Compound	Space group	Functional	Result
C17H12ClNO2	P-1	r²SCAN+rVV10 shifted to the HSE06 gap	refractive index extrapolated to infinite wavelength 2.01; electronic dielectric constant 4.05; optical constant n at 589 nm 2.27; Δn (long-wavelength limit) 0.805; birefringence (λ = 589 nm) 1.244; direct absorption onset at α = 1 μm⁻¹ 2.48 eV
Cs2NaYI6 (cesium sodium yttrium iodide)	Fm-3m	r²SCAN+rVV10 shifted to the HSE06 gap	refractive index extrapolated to infinite wavelength 1.89; electronic dielectric constant 3.58; optical constant n at 589 nm 1.95; V_d 20; direct absorption onset at α = 1 μm⁻¹ 4.31 eV; computed E_onset − E_g 0.18 eV